First-principles data

1. Ti4C3P (P63/mmc): r²SCAN volume-specific absorption cross-section σ$_{abs}$/V of a small sphere in H₂O (400–700 nm) 13 μm²/μm³, volume-specific absorption cross-section σ$_{abs}$/V of a small sphere in H₂O (700–1350 nm) 5.0 μm²/μm³
2. In$_2$Ba$_5$As (I4/mcm, No. 140): r²SCAN compression modulus 22 GPa
3. LaSiF$_7$ (P2$_1$/m, No. 11): r²SCAN effective hole mass parallel to b 1.4 mₑ
4. Heusler InAg$_2$Li (Fm$\bar{3}$m, No. 225): r²SCAN free-carrier plasma energy without interband screening 8.33 eV, lowest volume plasmon energy E$_p$ 2.63 eV, energy width of the transparent range above the plasmon 0.00 eV, plasmonic quality factor −ε$_1$/ε$_2$ at 633 nm 5.4, solar absorptance at zero transmittance 19 %, visible transmittance T$_{vis}$ at a film thickness of 10 nm 62 %